Compound	Symmetry	System	Functional	Calculated electronic band gap [eV]
CaPtGe	Imm2	at p = 1.5 GPa	HSEsol	0.00
3R-MoS₂	R3m	-1.5% uniaxial deformation along [112̄0]	B3LYP	1.93